We ran HISS on hexagonal YNiRh (P-6m2) and found that its bulk modulus K is 125 GPa.
When cubic ScRhNiCd (F-43m) is calculated with DFT (PBEsol), the bulk modulus K is 145 GPa.
We ran PET-OMat-S (machine-learned potential) on triclinic CdSc2SeTe3 (P1) and found that its bulk modulus K is 17 GPa.
We ran MACE-MPA-0 (machine-learned potential) on cubic Cs2PdH6 (Fm-3m) and found that its bulk modulus K is 21 GPa.
When tetragonal Al2Ir (P4/mmm) is calculated with DFT (PBEsol), the bulk modulus K is 155 GPa.
When orthorhombic BeCu2Br2Cl2 (Fmm2) is calculated with GFN1-xTB (tight binding), the bulk modulus K is 29 GPa.
When tetragonal Sc3Pd2Cu (P4/mmm) is calculated with DFT (PBEsol), the bulk modulus K is 115 GPa.
When hexagonal IrCuZn4Si2 (P-6m2) is calculated with DFT (PBEsol), the bulk modulus K is 138 GPa.
We ran EAM (force field) on orthorhombic Ta6Ag3Au (Amm2) (remark: doubtful: it relaxed to a cell whose proportions differ from the given one's by over 8%) and found that its bulk modulus K is 144 GPa.
We ran BEEF-vdW on tetragonal K2TeI4 (I4/mmm) and found that its bulk modulus K is 9 GPa.
We ran PET-MAD-S 1.6 (machine-learned potential) on orthorhombic Pt2CuGa (Cmmm) and found that its bulk modulus K is 187 GPa.
We ran MACE-MPA-0 (machine-learned potential) on Sr2ScPO6 (Fm-3m) and found that its bulk modulus K is 157 GPa.
When YCo4Ga (F-43m) is calculated with SevenNet-0 (machine-learned potential), the bulk modulus K is 140 GPa.
When orthorhombic Ti2TaSn (Cmcm) is calculated with MACE-MPA-0 (machine-learned potential), the bulk modulus K is 144 GPa.
We ran rVV10 on monoclinic Te4As3PSe2 (Cm) and found that its bulk modulus K is 31 GPa.
We ran DFT (PBEsol) on orthorhombic KNa2ZnH5 (Immm) and found that its bulk modulus K is 30 GPa.